Computed values

crystal	symmetry	functional	theoretical minimum vertical gap between the valence and conduction bands [eV]
SrIn2P2 (strontium indium phosphide)	R-3m, no. 166	DFT-HSE06	0.83
As2CdO6	P-31m, no. 162	DFT-HSE06	4.64
Li2NiMnO4	P2/m	r2SCAN+U	1.33
ClGeSi	P-3m1, no. 164	DFT-HSE06	1.86